hexagonal PdNi₇ [P-6m2, No. 187]
functional: r2SCAN
volume: 11 Å³ per atom

monoclinic Fe₃Pt₂Ni [C2/m, No. 12], at 6 GPa
functional: EAM (force field)
volume: 12 Å³ per atom

hexagonal SrAuAs [P-6m2, No. 187], at 0.5 GPa
functional: PBEsol
volume: 24 Å³ per atom

tetragonal Li₃UO₄ [I4/mmm, No. 139]
functional: r2SCAN
volume: 10 Å³ per atom